Calculated properties

| formula | symmetry | theory | CIE L* | CIELAB a* | b* | C* |
|---|---|---|---|---|---|---|
| Zr₄MnCu₃ | P4/mmm, No. 123 | r²SCAN | 74 | 3 | 6 | 7 |
| VW2Mo2 | C2/m | r²SCAN | 80 | 1 | 0.00 | 1 |
| Pt₈Zn₂As | P4/mmm, No. 123 | r²SCAN | 85 | 0.00 | 1 | 1 |
| SrPt₂Si | P6₂22, No. 180 | r²SCAN | 70 | -2 | -4 | 5 |
| Y3Co3Si7 | Amm2 | r²SCAN | 77 | 0.00 | 4 | 4 |
| ScTi₂Ni₉ | P4/mmm, No. 123 | r²SCAN | 85 | 2 | 0.00 | 2 |
| CrCo₃ | Pmmn, No. 59 | r²SCAN | 86 | -1 | 1 | 1 |
| ordered LaNi₂Ga₀.₅Al₀.₅ | P3̄m1, No. 164 | r²SCAN | 79 | 0.00 | 4 | 4 |